We ran rev-vdW-DF2 on Pt1 Se1 Te1(11-20) surface (space group P3m1) (9.8 Å thin film) (remark: doubtful: it includes the strain energy of another functional's geometry) and found that its surface energy is 1.1 J/m2.
We ran PBE0 on Al4As3P (space group P-43m) (remark: doubtful: it includes the strain energy of another functional's geometry) and found that its energy of mixing from AlAs and AlP in the F-43m structure is 6.273 meV/atom.
When a carbon-for-nitrogen substitution (CN) (next to 1 In and 5 Sc) in Al1 In1 N5 Sc3 (space group Cm) (1 out of 15) is calculated with r²SCAN+D3(BJ) (remark: doubtful: the moment doesn't fit the electron count, so bands are partly filled on this k-mesh), the net spin moment of the cell is 0.525 μB and the largest spin moment on one atom is 0.198 μB.
When an antimony-for-selenium substitution (SbSe) (site 4 of 5) in Mo1 S3 Se5 W3 (space group P3m1) (1 out of 15) is calculated with PBE (remark: doubtful: it includes the strain energy of another functional's geometry), the substitution energy is 2.3 eV.
When a neutral aluminum-site vacancy (VAl) in Al1 Ga2 P1 Sb2 (space group P3m1) (24-site supercell) is calculated with r2SCAN, the density of states within about 0.4 eV of the Fermi level is 0.289 states/eV per atom.
We ran LDA on Cl3 Cs1 K2 (space group C2/m) and found that its formation energy is -2.1 eV/atom.
When As1 Cu1 N2(110) surface (space group I-42d) (8.0 Å thin film) is calculated with PBE, the work function is 5.1 eV.
When CoAl5 (space group P2/m) is calculated with PBEsol (remark: without LO-TO splitting), the highest zone-center phonon is 413 cm-1.
When diamond cubic silicon (space group Fd-3m) is calculated with rSCAN, the shear modulus (Hill average) is 69.75 GPa, the Young's modulus (Hill average) is 168.9 GPa, the elastic constant C11 is 169.2 GPa, the elastic constant C12 is 61.36 GPa, the elastic constant C44 is 82.87 GPa and the Poisson's ratio (Hill average) is 0.211. When Si (Fd-3m) is measured, the shear modulus is 66.6 GPa (isotropic aggregate from single-crystal elastic constants), the Young's modulus is 161 GPa (polycrystal, polysilicon), the C11 is 165.7 GPa (cubic, single crystal), the C12 is 64.98 GPa, the C44 is 79.6 GPa (cubic, single crystal, 298 K) and the Poisson's ratio is 0.23 (substrate).
We ran PET-OMat-S (machine-learned potential) on Hf1 N3 Ti1 V1 (space group Imm2) and found that its shear modulus (Hill average) is 127.2 GPa, its Young's modulus (Hill average) is 326.4 GPa, its Poisson's ratio (Hill average) is 0.283, its longitudinal speed of sound in a polycrystal is 6.968 km/s, its transverse speed of sound in a polycrystal is 3.833 km/s and its elastic Debye temperature is 586.4 K.
When Fe1 Mo1 Si2(001) surface (space group P2_1) (14.0 Å thin film) is calculated with PBE (remark: doubtful: it includes the strain energy of another functional's geometry), the surface energy is 2.4 J/m2.
When beta-platinum(II) iodide(010) surface (12.8 Å thin film) is calculated with HSE06, the ionization potential is 6.1 eV.
We ran revPBE on Ge3 La2 Ni4 Si1 (space group Amm2) (remark: doubtful) and found that its density of states within about 0.4 eV of the Fermi level is 0.736 states/eV per atom.
We ran GW (G0W0@PBE) on Cl6 Cs1 Sn1 Tl1 (space group F-43m) and found that its calculated band gap is 4.7 eV.
When a neutral native aluminum interstitial (Al(i)) in Al1 Ga5 N6 (space group P31m) (36-site supercell) is calculated with PBE+D3(BJ), the calculated widest gap near the Fermi level is 1.062 eV and the calculated gap between filled and empty levels is 0.000 eV.
When Rh2 Ti1 W1(110) surface (space group P4/mmm) (5.9 Å thin film) is calculated with PBE, the surface energy is 2.5 J/m2.